Simulation summary

According to HSE06-D3(BJ)//r²SCAN+rVV10, the reaction O-[C5H13O2Si]* + HfCl4 → O-HfCl3* + [C5H13O2Si]Cl* at a full inhibitor layer of trimethoxy(propyl)silane (bound by Si(nPr)(OMe)3 + H* → SiC5H13O2* + CH4O; 2.0 per nm²) on amorphous TiO2 with 4.1 OH per nm² (1.46 nm² cell) (remark: not checked against measurements; one patch of a glass that a learned potential made) has a ΔE, separated reactants → adsorbed products of -0.86 eV. According to optB88-vdW//rev-vdW-DF2, the reaction H2O* + O* → 2 OH* on Si-terminated tetragonal WSi2(112) (remark: not checked against measurements; the surface itself rearranges) has a reaction energy with each species adsorbed separately of -1.42 eV. According to optB88-vdW//rev-vdW-DF2, the reaction CCCC* → CCC* + C* on Si-terminated C54-TiSi2(111) (remark: not checked against measurements; the surface itself rearranges) has a reaction energy with each species adsorbed separately of -0.46 eV. At the rev-vdW-DF2 level, the reaction Ru(CO)* → Ru* + CO* on Ru/Si-terminated CsCl-type RuSi(110) (remark: this method puts whole depositions too far uphill) shows a reaction energy with each species adsorbed separately of 0.25 eV. According to optB88-vdW//r²SCAN+rVV10, the reaction [C4H9O3P]H* + HfCp(NMe2)3 → [C4H9O3P]Hf(C5H5)(NMe2)2* + HNMe2 (HfCp(NMe2)3 = (cyclopentadienyl)tris(dimethylamido)hafnium) at a full inhibitor layer of butylphosphonic acid (bound by BuPO3H2 + OH* → PC4H10O3* + H2O; 3.4 per nm²) on amorphous SiO2 with 4.1 OH per nm² (1.45 nm² cell) (remark: not checked against measurements; one patch of a glass that a learned potential made; the slab has a lower form) has a ΔE, separated reactants → adsorbed products of -2.26 eV and an overall reaction energy, separated reactants to separated products of -1.71 eV. According to r²SCAN+rVV10//rev-vdW-DF2, BH₃* → BH₂* + H* on acac-precovered Rh(111) (1.3 acac/nm²) (1.57 nm² cell, acac: acetylacetonate) (remark: not checked against measurements; a bond is so stretched that an adsorbate may be little more than its pieces; the slab's lower magnetic state isn't used) has a reaction energy with each species adsorbed separately of -0.14 eV. At the PBE0-D3(BJ) on r²SCAN+rVV10 geometries level, the reaction Al-O + H2O → Al-OH + H-O of one molecule with one Al-O bond in amorphous Zr2Al2O7 (lowest found in a search over such bonds) (remark: the same calculation in r2SCAN+rVV10 missed its lab check on reaction energies; a learned potential made the glass; the search is unsure in glasses with a metal; the attacked bond doesn't fully break) shows an E(product) − E(empty glass) − E(free molecule) of -0.94 eV. According to RPBE//rev-vdW-DF2, I loss from SiIOC(CH₃)(CHC(CH₃)(O))* to give SiOC(CH₃)(CHC(CH₃)(O))* + I* on RhSi(011) (MnP-type, Si-terminated, axis convention b < a < c) (remark: not checked against measurements) has a reaction energy with each species adsorbed separately of 0.48 eV. At the r²SCAN+rVV10//rev-vdW-DF2 level, the surface reaction MoF* + H* = Mo* + HF* on the (321) facet of Mo (remark: this method puts whole depositions too far uphill) shows a reaction energy with each species adsorbed separately of 2.06 eV. According to rev-vdW-DF2 on r²SCAN+rVV10 geometries, the reaction Ga-O + HF → Ga-F + H-O of one molecule with one Ga-O bond in amorphous InGaZnO4 (at one 2 Å bond picked for a low transition state, with the attacked Ga bonded to 5 O, and the leaving O to 2 Ga and 2 In at angles of 93°, 100° and 121° to the bond) (remark: the same calculation in r2SCAN+rVV10 missed its lab check on reaction energies; a learned potential made the glass; other bonds change too; the search is unsure in glasses with a metal; the molecule splits at another bond first; the attacked bond doesn't fully break) has an E(product) − E(empty glass) − E(free molecule) of -0.80 eV. At the r²SCAN+rVV10//rev-vdW-DF2 level, the reaction CHCHCHC* + O* → CCHCHC* + OH* on Ru(0001) (remark: not checked against measurements) shows a reaction energy with each species adsorbed separately of 0.53 eV. At the r²SCAN+rVV10//rev-vdW-DF2 level, the bond-breaking step that turns adsorbed CH₂CHCCH into adsorbed CH₂CHCC plus hydrogen adatom on Al/Co-terminated CoAl(110) (remark: not checked against measurements; the slab's lower magnetic state isn't used) shows a reaction energy with each species adsorbed separately of 0.06 eV. At the RPBE//rev-vdW-DF2 level, H atom transfer from adsorbed CH₂N to the Si-terminated Mo₃Si(110) surface, leaving HCN* (remark: not checked against measurements) shows a reaction energy with each species adsorbed separately of 0.82 eV. According to r²SCAN+rVV10//rev-vdW-DF2, CH₃C* → CH₃* + C* on Si-terminated tetragonal MoSi₂(112) (remark: not checked against measurements; the surface itself rearranges) has a reaction energy with each species adsorbed separately of 0.50 eV. At the r²SCAN+rVV10//rev-vdW-DF2 level, the reaction cyclo[CH(SiCl3)CHCHCHCH]* → cyclo[CH(SiCl2)CHCHCHCH]* + Cl* on Si-terminated PtSi(011) (axes b < a < c) (remark: not checked against measurements) shows a reaction energy with each species adsorbed separately of -1.11 eV. At the r²SCAN+rVV10//rev-vdW-DF2 level, the bond scission of adsorbed CHCHCCHCHC that gives CCHCHCCHC* and H* on nickel (111) (remark: not checked against measurements) shows a reaction energy with each species adsorbed separately of 0.11 eV. At the RPBE//rev-vdW-DF2 level, the reaction Mo(N(CH3)2)3(NH)* → Mo(HN(CH3)2)(N(CH3)2)2N* on Mo/N-terminated β-Mo2N(001) (remark: this method puts whole depositions too far uphill) shows a reaction energy with each species adsorbed separately of -0.16 eV. At the RPBE//r²SCAN+rVV10 level, the reaction H* + H* → H2(g) (recombinative desorption) at neighbouring atoms of two dimers in one row (Si-H and Si-H) on H-terminated Si₀.₇₅Ge₀.₂₅(001)-(2×1), pseudomorphically strained to Si (−1.0%) (2.36 nm² simulation cell) (remark: not checked against measurements; one random arrangement of the alloy) shows a reaction energy ΔE_r to the isolated products of 2.12 eV, a ΔE_r to the adsorbed product state, prior to desorption of 2.14 eV and an energy required to desorb the gaseous product of -0.03 eV. At the rev-vdW-DF2//r²SCAN+rVV10 level, the reaction [C6H13S]* + MoCl5 → Cl* + [C6H13S]MoCl4 at a full inhibitor layer of hexanethiol (bound by HexSH + OH* → C6H13S* + H2O; 4.5 per nm²) on amorphous Al2O3 with 7.2 OH per nm² (1.11 nm² cell) (remark: not checked against measurements; one patch of a glass that a learned potential made; the separated products may be too high; the slab has a lower form) shows an overall reaction energy, separated reactants to separated products of -0.23 eV. At the r²SCAN+rVV10 level, the reaction MoO2Cl2 → MoO2Cl* + Cl* at a full inhibitor layer of acetylacetone (enol) (bound by Hacac → C5H7O2* + ½ H2; 2.7 per nm²) on clean copper (111) surface (1.48 nm² periodic slab model) (remark: not checked against measurements; the inhibitors move aside, over an unknown barrier) shows a ΔE, separated reactants → adsorbed products of -2.05 eV. According to RPBE//rev-vdW-DF2, splitting of CH₃C(C)CH* into CH₃CC* + CH* on the mixed aluminum/scandium-terminated Al₃Sc(111) surface (remark: not checked against measurements) has a reaction energy with each species adsorbed separately of 0.92 eV. At the r²SCAN+rVV10//rev-vdW-DF2 level, CHNH* → CH* + NH* on Si-terminated NbSi₂(101̄2) (remark: not checked against measurements; the surface itself rearranges) shows a reaction energy with each species adsorbed separately of -1.31 eV. At the ωB97M-V//r²SCAN+rVV10 level, the reaction O-H* + SiH4 → O-SiH3* + H2 on amorphous Si₂N₂O slab bearing NH₂ (1.7 nm⁻²), OH (3.4 nm⁻²) and NH (3.4 nm⁻²) (1.18 nm² periodic slab model) (remark: not checked against measurements; its edge-sharing tetrahedra may be unusually reactive; one patch of a glass that a learned potential made; the slab has a lower form) shows an overall reaction energy, separated reactants to separated products of -1.00 eV. According to optB88-vdW//r²SCAN+rVV10, the reaction O-H* + Si(nPr)(OMe)3 → O-Si(nPr)(OMe)2* + MeOH (Si(nPr)(OMe)3 = trimethoxy(propyl)silane) on monoclinic ZrO₂(1̄11), hydroxylated (4.5 bridging OH per nm²) (1.33 nm² periodic slab model) (remark: not checked against measurements) has a ΔE, separated reactants → adsorbed products of -1.96 eV, an overall reaction energy, separated reactants to separated products of -1.05 eV and an energy of desorption of the volatile product of 0.92 eV.